Calculated properties

Q: What does r²SCAN-L give for hexagonal AlTi6Sb2 (P-62m, no. 189) (remark: doubtful: it includes the strain energy of another functional's geometry)?
A: The energy of formation is -0.42 eV per atom.

Q: What does r²SCAN+D3(BJ) give for orthorhombic GeN (Pnnm, no. 58)?
A: The computed band gap is 1.42 eV.

Task: estimate the HSE03 result for trigonal ZnMo2 (P-3m1, no. 164).
Answer: lowest optical phonon at the zone centre (negative if imaginary) 127.3 cm⁻¹

Task: estimate the LAK result for monoclinic CdSbP (C2, no. 5).
Answer: computed band gap 0.77 eV

Q: What does HSE06 give for monoclinic RuPSe (P2_1/c, no. 14) (at 12 GPa)?
A: The computed smallest direct gap is 1.682 eV.

Q: What does PET-MAD-S 1.6 (machine-learned potential) give for monoclinic Zr3Y3Sb5As (Cm, no. 8)?
A: The volume is 26.2 Å³ per atom.

Q: What does PBEsol give for monoclinic ZrHf2Sr2O8 (C2/m, no. 12)?
A: The volume is 15.0 Å³ per atom.

Q: What does rMS-RPBEl give for 3R-MoS2?
A: The computed band gap is 1.02 eV.

Task: estimate the HSE06+D3(BJ) result for rhombohedral SiSTe (R-3m, no. 166).
Answer: volume 21.0 Å³ per atom

Task: estimate the PBEsol+DMFT result for CaNi2As2 (I4/mmm) (on the lattice of CaRu2As2).
Answer: largest lasting moment of a d shell in the paramagnet 0.068 μB, largest instantaneous moment of a d shell 0.977 μB and mass enhancement of the quasiparticles 1.304

Task: estimate the PBEsol+DMFT result for CoV2S6 (C2/m).
Answer: largest lasting moment of a d shell in the paramagnet 0.328 μB, largest instantaneous moment of a d shell 1.784 μB and mass enhancement of the quasiparticles 1.369

Q: What does AM05 give for orthorhombic InScY2N4 (Cmmm, no. 65)?
A: The hole mass (harmonic mean over directions) is 0.366 m_e.

Task: estimate the PET-MAD-S 1.6 (machine-learned potential) result for tetragonal Mo3GeSi2 (P4/mmm, no. 123) (remark: without LO-TO splitting).
Answer: top optical phonon 303 cm⁻¹

Task: estimate the LDA result for monoclinic ICl (P2_1/c, no. 14) (remark: without LO-TO splitting).
Answer: top optical phonon 298 cm⁻¹

Q: What does PBEsol give for tetragonal RbCsBr2F2 (I4mm, no. 107) (at 2 GPa)?
A: The volume is 26.0 Å³ per atom.

Task: estimate the HSE12s result for TaNbSi2C4 (P3m1).
Answer: computed band gap 0.00 eV

Task: estimate the HSE06 result for tetragonal MoV5 (P4/mmm, no. 123).
Answer: volume 13.4 Å³ per atom

Task: estimate the OFR2 result for tetragonal PbRh4Y4Si3 (I4mm, no. 107).
Answer: density of states within about 0.4 eV of the Fermi level 0.707 states/eV per atom

Q: What does PBEsol give for monoclinic ZnGe2O5 (C2/c, no. 15)?
A: The lowest optical phonon at the zone centre (negative if imaginary) is 48.79 cm⁻¹, the mean electronic relative permittivity is 3.977 and the long-wavelength refractive index (mean over directions) is 1.994.

Q: What does HSE06 give for triclinic AlInCuLiTeS3 (P1, no. 1)?
A: The highest zone-centre vibration of the computed cell is 422.2 cm⁻¹ and the energy of mixing from LiCuInAlTe4 and LiCuInAlS4 in the I-4 structure is 29.55 meV/atom.

Q: What does EAM (force field) give for PtAu (Pm-3m) (remark: without LO-TO splitting)?
A: The top optical phonon is 116 cm⁻¹.

Task: estimate the r²SCAN+D3(BJ)-ATM result for rhombohedral CsSbCl6 (R-3, no. 148).
Answer: volume 29.6 Å³ per atom

Q: What does SevenNet-0 (machine-learned potential) give for monoclinic Al4AgCu3Mg4 (P2/m, no. 10)?
A: The bulk modulus is 76 GPa.

Q: What does PBEsol give for rhombohedral Al4BAs4Sb (R3m, no. 160)?
A: The elastic constant C44 is 33.13 GPa, the Poisson's ratio (Hill average) is 0.285, the Vickers hardness (empirical estimate) is 5.385 GPa, the longitudinal speed of sound in a polycrystal is 5.416 km/s, the transverse speed of sound in a polycrystal is 2.972 km/s and the elastic Debye temperature is 350.9 K.